r²SCAN+rVV10 predicts that the band of the O-H stretch of OH bonded to Ga and In (one mode per cell) at the reacting site before the step O-H* + WF6 → O-WF5* + HF on amorphous InGaZnO$_4$ with a surface OH density of 6.9 nm⁻² (cell covering 1.2 square nanometres) (remark: such values missed their lab check in r2SCAN+rVV10; one small patch, and a learned potential made the glass) has a ν̃_harm of 3772 cm-1, an anharmonic vibrational frequency in the Morse approximation of 3586 cm-1 and a harmonic wavenumber after deuteration (H → D) of 2746 cm-1.
r²SCAN+rVV10 predicts that the band of the antisymmetric N-C stretch of CH3 bonded to N (3 modes per cell) at the reacting site after the step B-O-H* + Hf(NMe2)4 → B-O-Hf(NMe2)3* + HNMe2 (earlier: BCl3 binds at O-H and loses Cl as HCl, then H2O replaces the grafted group's Cl with OH, releasing HCl (twice)) on (101) surface of α-cristobalite SiO$_2$ with 4.9 Q³ silanols/nm² (cell covering 1.6 square nanometres) (remark: such values missed their lab check in r2SCAN+rVV10; the product may have lower forms) has a mean harmonic wavenumber weighted by IR intensity of 1162 cm-1 and a harmonic wavenumber after deuteration (H → D) of 1156 cm-1.
r²SCAN+rVV10 predicts that the band of the symmetric Mo-Cl stretch of Cl bonded to Mo (mixed with the motion of the slab's own bonds; one mode per cell) at the reacting site before the step O-MoCl4* + H2O → O-MoCl3(OH)* + HCl (earlier: MoCl5 binds at O-H and loses Cl as HCl) on hydroxylated α-Al$_2$O$_3$(0001) surface with 15.3 bridging OH groups per nm² (cell covering 1.4 square nanometres) (remark: such values missed their lab check in r2SCAN+rVV10; less sure, as it couples to atoms that were held) has a ν̃_harm of 358 cm-1 and a harmonic wavenumber after deuteration (H → D) of 354 cm-1.
RPBE at r²SCAN's lattice predicts that the (Fe$_\text{Ga}$–N$_\text{i}$) defect complex in wurtzite gallium nitride (charge 0, Cs symmetry, local vibrational mode: the highest of 4, mainly a stretch of N-N) has a ν$_{harm}$ of 1267 cm-1.
rev-vdW-DF2 gives the band of the symmetric N-H stretch of weakly hydrogen-bonded NH2 bonded to Si (7 modes per cell) at the reacting site before the step N-H* + HfI4 → N-HfI3* + HI on NH$_2$/NH-terminated β-Si$_3$N$_4$(0001) (6.0 NH$_2$ nm⁻², 6.0 NH nm⁻²) (cell covering 1.5 square nanometres) (remark: such values missed their lab check in r2SCAN+rVV10) a mean harmonic wavenumber weighted by IR intensity of 3392 cm-1.
DFT (PBEsol) gives the band of the Ge-N stretch of NH2 bonded to Ge (mixed with the wag of NH2 bonded to Ge; one mode per cell) at the reacting site after the step NH3(g) → NH2* + H* (at the two atoms of one dimer (bare Ge and bare Ge)) on otherwise hydrogen-saturated 2×1 silicon (001) surface (cell covering 2.4 square nanometres) (remark: the product may have lower forms) a ν̃_harm of 655 cm-1.
DFT (PBEsol) gives the band of the C-H stretch of CH3 bonded to N (the higher in wavenumber of 2 such; 2 modes per cell) at the reacting site before the step NMe2* → MeN=CH2* + H* (earlier: NMe2 is adsorbed alone) on Mo(110) with no preadsorbed species (cell covering 1.1 square nanometres) (remark: such values missed their lab check in r2SCAN+rVV10) a mean harmonic wavenumber weighted by IR intensity of 2909 cm-1.
r²SCAN+rVV10 gives the band of the Si-O stretch of O bonded to Hf and Si (one mode per cell) at the reacting site after the step O-H* + Si2Cl6 → O-Si(SiCl3)Cl2* + HCl (SiCl3 = trichlorosilyl) on hydroxylated monoclinic HfO$_2$($\bar{1}$11) with terminal and bridging OH densities of 2.3 and 2.3 nm⁻² respectively (cell covering 1.3 square nanometres) (remark: such values missed their lab check in r2SCAN+rVV10; the product may have lower forms) a ν̃_harm of 881 cm-1 and a harmonic wavenumber after deuteration (H → D) of 878 cm-1.